monoclinic zirconium(IV) oxide in P2₁/c, Sr_Zr–Ge_Zr center, charge -1, spin 1/2, about C1 symmetry, nucleus: Zr with 7 O at 2.00 to 2.36 Å, 2.15 Å from the atom with the most spin by r2SCAN on HSE06 geometries (remark: this charge is never the stable one; the isotropic part lacks core polarization; in a test radical the isotropic part was over 25% off the all-electron value) → b(⁹¹Zr) (axial hf coupling, A∥ = a + 2b) -0.60 MHz
monoclinic (P21/c) Hf0.5Zr0.5O2 with Y on 3.12% of the cation sites and F on 1.56% of the anion sites, stress-free, one quasi-random Zr16Hf15YO63F cell by r2SCAN+rVV10 → average Bader charge per Y atom 2.25 e, average Bader charge per Hf atom 2.72 e, average Bader charge per Zr atom 2.68 e, average Bader charge per O atom -1.35 e, average Bader charge per F atom -0.81 e